Computed values

Crystal & Symmetry & Case & Functional & Remark & Result \\
\hline
tetragonal Cu1 In4 Rh1 & I422, tetragonal & - & r2SCAN meta-GGA & - & bulk modulus 88 GPa \\
monoclinic Ag2 Au3 La2 Pd4 Pt1 & Pm, monoclinic & - & PET-MAD-S 1.6 (machine-learned potential) & - & volume 19.4 Å³ per atom \\
cubic O8 Sn1 Zr3 & P$\bar{4}$3m, cubic & - & r2SCAN meta-GGA & - & formation energy -3.23 eV per atom \\
orthorhombic Ge1 Si3 Ta2 & Amm2, orthorhombic & - & r2SCAN+rVV10 & - & density of states within about 0.2 eV of the Fermi level 0.264 states/eV per atom \\
orthorhombic Ag3 As1 & Pmmn, orthorhombic & - & DFT (PBEsol) & - & volume 17.1 Å³ per atom \\
NaAg3Sr2S4 & Cm & - & r2SCAN meta-GGA & - & density 4.748 g/cm³; mean distance to the nearest neighbour 2.713 Å; lattice constant a 15.94 Å; lattice constant b 4.317 Å; lattice constant c 7.468 Å; β of the conventional cell 117.8 ° \\
monoclinic O4 Pd1 S1 & C2/c, monoclinic & - & WC & - & calculated smallest direct gap 1.030 eV \\
AlAsO4 & I-4 & - & MACE-MPA-0 (machine-learned potential) & - & shear modulus (Hill average) 17.60 GPa; Young's modulus (Hill average) 41.54 GPa; elastic constant C11 57.24 GPa; elastic constant C12 -13.10 GPa; elastic constant C13 15.98 GPa; elastic constant C33 47.90 GPa \\
monoclinic P2 S1 Se3 Zr4 & Pm, monoclinic & - & rVV10 & doubtful & density of states within about 0.2 eV of the Fermi level 0.378 states/eV per atom \\
rhombohedral Ge4 Pb1 Si3 & R3m, rhombohedral & - & r2SCAN meta-GGA & - & volume 23.6 Å³ per atom \\
tetragonal Cu2 Mn1 Pt1 & I4/mmm, tetragonal & - & DFT-LDA & - & density of states within about 0.2 eV of the Fermi level 0.441 states/eV per atom; mean Fermi velocity 5.527 10⁵ m/s; spin polarisation near the Fermi level -15.67 %; largest spin moment on one atom 3.489 μB \\
rhombohedral B2 K2 O6 Zr1 & R$\bar{3}$m, rhombohedral & - & B3PW91 & - & calculated smallest direct gap 5.597 eV \\
trigonal Be3 Hg1 S3 Se1 & P3m1, trigonal & - & MGGAC & - & hole mass (harmonic mean over directions) 0.763 m_e \\
211 MAX phase V$_2$AlC & - & +3% [1$\bar{1}$00] uniaxial strain & PBEsol+DMFT & - & largest lasting moment of a d shell in the paramagnet 0.139 μB; largest instantaneous moment of a d shell 1.796 μB; mass enhancement of the quasiparticles 1.218 \\
tetragonal Cu1 Hf1 Rh1 Si2 & I$\bar{4}$m2, tetragonal & - & rev-vdW-DF2 & - & formation energy -0.63 eV per atom \\
BaAuZnGa2 & I-4m2 & - & r2SCAN meta-GGA & - & resistivity times mean free path, ρλ (along c) 18.14 10⁻¹⁶ Ω m² \\